LuInSc2Tl4Se8 in C2/m (at 0.5 GPa) was studied in DFT (PBEsol), where its reflectance R at λ = 589 nm equals 39.15 %, its refractive index at 589 nm equals 4.240, its optical extinction coefficient at a wavelength of 589 nm equals 0.642, its refractive index at 193 nm equals 1.029 and its optical extinction coefficient at a wavelength of 193 nm equals 2.030.
cesium tetrafluoroargentate(III) in P4/mmm (lattice parameters set to CsCuF₄ values) was studied in DFT (PBEsol), where its reflectance R at λ = 589 nm equals 37.24 %, its refractive index at 589 nm equals 0.629, its optical extinction coefficient at a wavelength of 589 nm equals 1.165, its refractive index at 193 nm equals 1.387 and its optical extinction coefficient at a wavelength of 193 nm equals 0.060.
Within DFT (PBEsol), In₂Ba₃O₆ in I4/mmm (biaxial ε∥ = -2.4%, (001) plane) (remark: doubtful) is found to have a reflectance R at λ = 589 nm of 14.68 % and a refractive index at 589 nm of 2.158.
Within WC, CuAu-type copper indium sulfide (biaxial ε∥ = +1.6%, (001) plane) is found to have a reflectance R at λ = 589 nm of 24.66 %, a refractive index at 589 nm of 2.772, an optical extinction coefficient at a wavelength of 589 nm of 0.700, a refractive index at 193 nm of 1.937 and an optical extinction coefficient at a wavelength of 193 nm of 1.679. Measurements on unstrained CuInS2 (chalcopyrite, I-42d) find a refractive index of 2.6.
LaBiS in P4/nmm was studied in r2SCAN meta-GGA (remark: doubtful), where its reflectance R at λ = 589 nm equals 36.77 %, its refractive index at 589 nm equals 1.843 and its optical extinction coefficient at a wavelength of 589 nm equals 1.891.
Within rev-vdW-DF2, AlB₃N₃Sb in P-6m2 (lattice parameters set to AlB₃N₃As values) is found to have a reflectance R at λ = 589 nm of 27.39 %, a refractive index at 589 nm of 3.084, an optical extinction coefficient at a wavelength of 589 nm of 0.557, a refractive index at 193 nm of 1.869 and an optical extinction coefficient at a wavelength of 193 nm of 1.920.
VPtS3Se in Pm (on the lattice of SnPtS3Se) was studied in r²SCAN+rVV10 (remark: doubtful: the cells may differ in a second way, such as a distortion that only some of them made, so their differences needn't come from the stated change), where its reflectance R at λ = 589 nm equals 34.53 %, its refractive index at 589 nm equals 3.266 and its optical extinction coefficient at a wavelength of 589 nm equals 1.325.
Within AM05, CoB in Pnma (+1.5% biaxial strain in the (100) plane) is found to have a reflectance R at λ = 589 nm of 61.17 %, a refractive index at 589 nm of 2.744, an optical extinction coefficient at a wavelength of 589 nm of 3.775, a refractive index at 193 nm of 2.086 and an optical extinction coefficient at a wavelength of 193 nm of 1.964.
Within r2SCAN meta-GGA, Ti₃CrC₂N₂ in P-6m2 (lattice parameters set to CrMo₃C₂N₂ values) is found to have a reflectance R at λ = 589 nm of 48.18 %, a refractive index at 589 nm of 3.617, an optical extinction coefficient at a wavelength of 589 nm of 2.570, a refractive index at 193 nm of 2.210 and an optical extinction coefficient at a wavelength of 193 nm of 2.044.
Sn₆S₂PoTe₃ in C2/m was studied in DFT (PBEsol), where its reflectance R at λ = 589 nm equals 72.61 %, its refractive index at 589 nm equals 3.559, its optical extinction coefficient at a wavelength of 589 nm equals 5.585, its refractive index at 193 nm equals 1.260 and its optical extinction coefficient at a wavelength of 193 nm equals 1.961.
WMoNb₂Se₈ in Pm (biaxial ε∥ = -2%, (001) plane) was studied in rev-vdW-DF2, where its reflectance R at λ = 589 nm equals 41.87 %, its refractive index at 589 nm equals 4.477, its optical extinction coefficient at a wavelength of 589 nm equals 0.900, its refractive index at 193 nm equals 1.413 and its optical extinction coefficient at a wavelength of 193 nm equals 2.262.
Within DFT (PBEsol), Ti₃MgC in Pm-3m (lattice parameters set to MgZr₃C values) is found to have a reflectance R at λ = 589 nm of 59.80 %, a refractive index at 589 nm of 2.787, an optical extinction coefficient at a wavelength of 589 nm of 3.660, a refractive index at 193 nm of 1.175 and an optical extinction coefficient at a wavelength of 193 nm of 1.360.
Zr2Ta3Cr in R-3m (+2.4% uniaxial strain along [1-100]) was studied in DFT (PBEsol), where its reflectance R at λ = 589 nm equals 61.80 %, its refractive index at 589 nm equals 3.989, its optical extinction coefficient at a wavelength of 589 nm equals 4.109, its refractive index at 193 nm equals 1.372 and its optical extinction coefficient at a wavelength of 193 nm equals 2.685.
LaY2RhPd2Si3 in Amm2 was studied in DFT (PBEsol), where its reflectance R at λ = 589 nm equals 49.67 %, its refractive index at 589 nm equals 3.579, its optical extinction coefficient at a wavelength of 589 nm equals 2.734, its refractive index at 193 nm equals 1.481 and its optical extinction coefficient at a wavelength of 193 nm equals 2.296.
NiCo₂TiSi₅ in P3m1 (+1.6% axial strain along [11-20] at fixed cross-section) was studied in r2SCAN meta-GGA, where its reflectance R at λ = 589 nm equals 42.24 %, its refractive index at 589 nm equals 3.853, its optical extinction coefficient at a wavelength of 589 nm equals 1.770, its refractive index at 193 nm equals 1.835 and its optical extinction coefficient at a wavelength of 193 nm equals 2.814.
Zr6AlSi in P-6m2 was studied in r2SCAN meta-GGA, where its reflectance R at λ = 589 nm equals 56.66 %, its refractive index at 589 nm equals 3.518, its optical extinction coefficient at a wavelength of 589 nm equals 3.472, its refractive index at 193 nm equals 1.592 and its optical extinction coefficient at a wavelength of 193 nm equals 2.440.
Within r²SCAN+rVV10, Si₂S₃ in P-31m is found to have a reflectance R at λ = 589 nm of 26.80 %, a refractive index at 589 nm of 3.111, an optical extinction coefficient at a wavelength of 589 nm of 0.314, a refractive index at 193 nm of 2.640 and an optical extinction coefficient at a wavelength of 193 nm of 2.211.
Within r2SCAN meta-GGA, Rh₃Fe₂Ge in P-3m1 (remark: doubtful: two programs disagree under PBEsol) is found to have a reflectance R at λ = 589 nm of 54.29 %, a refractive index at 589 nm of 3.772, an optical extinction coefficient at a wavelength of 589 nm of 3.200 and an optical extinction coefficient at a wavelength of 193 nm of 1.891.
barium zirconate in I4/mcm (+6.75% [100]/[001] shear strain) was studied in G0W0+BSE, where its reflectance R at λ = 589 nm equals 14.56 % and its refractive index at 589 nm equals 2.234.
Sn₂MoS₂Se₄ in P3m1 was studied in r2SCAN meta-GGA, where its reflectance R at λ = 589 nm equals 26.75 %, its refractive index at 589 nm equals 3.067, its optical extinction coefficient at a wavelength of 589 nm equals 0.456, its refractive index at 193 nm equals 2.397 and its optical extinction coefficient at a wavelength of 193 nm equals 2.119.
AgLi₅Se₄ in C2/m was studied in DFT (PBEsol), where its reflectance R at λ = 589 nm equals 17.91 %, its refractive index at 589 nm equals 1.409, its optical extinction coefficient at a wavelength of 589 nm equals 1.030, its refractive index at 193 nm equals 2.036 and its optical extinction coefficient at a wavelength of 193 nm equals 1.511.
Ge2SiN4 in I-42d (+1% uniaxial strain along [001]) was studied in G0W0+BSE, where its reflectance R at λ = 589 nm equals 14.46 % and its refractive index at 589 nm equals 2.228.
Within DFT (PBEsol), LaCuO3 in R-3c (+2% uniaxial strain along [11-20], other dimensions held) is found to have a reflectance R at λ = 589 nm of 43.37 %, a refractive index at 589 nm of 1.407, an optical extinction coefficient at a wavelength of 589 nm of 2.036, a refractive index at 193 nm of 2.099 and an optical extinction coefficient at a wavelength of 193 nm of 0.650.
InCu₂AgAu₂ in P-6m2 was studied in DFT (PBEsol) (remark: doubtful: two programs disagree under PBEsol), where its reflectance R at λ = 589 nm equals 49.06 %, its optical extinction coefficient at a wavelength of 589 nm equals 2.485 and its refractive index at 193 nm equals 1.233.